Simulation summary

cubic pyrochlore Sc2Ge2O7
functional: G₀W₀@r2SCAN
offset of the lowest direct bandgap above the fundamental bandgap in one-shot GW before excitonic corrections: 0.11 eV

Ba2YAgO5 [P4/mmm]
functional: G₀W₀@r2SCAN
offset of the lowest direct bandgap above the fundamental bandgap in one-shot GW before excitonic corrections: 0.14 eV

ScSBr [Pmmn]
functional: G₀W₀@r2SCAN
offset of the lowest direct bandgap above the fundamental bandgap in one-shot GW before excitonic corrections: 0.03 eV